First-principles data

[PBEsol] AcGaF₆ [R3̄m], P = 8 GPa (remark: without LO-TO splitting): top optical phonon = 615 cm-1